Ta [Im-3m], F on an interstitial site at the 90° (edge) 1/2⟨111⟩ dislocation, dislocation with b = 1/2⟨111⟩ lying along ⟨112⟩ in the (110) slip plane, defect–image distance 8.0 Å along the line | PBEsol | distance from F to its nearest atom (in the bulk) 2.06 Å | Löwdin charge of F (in the bulk) -0.29 e